Simulation summary

Crystal  System  Functional  Remark  A$_{iso}$(⁶⁹Ga) [MHz]  Axial hyperfine coupling constant b of ⁶⁹Ga (with A∥ = a + 2b) [MHz]
α-gallium nitride  $\mathrm{Mn_{Ga}}$-$\mathrm{N_{i}}$ associate, charge 0, spin 5/2, about C1 symmetry, nucleus: Ga with 4 N at 1.91 to 1.98 Å, 3.36 Å from the atom with the most spin  r2SCAN on HSE06 geometries  a state with opposed spins is lower; not HSE06's ground state; the isotropic part lacks core polarization; in a test radical the isotropic part was over 25% off the all-electron value  34.9  4.22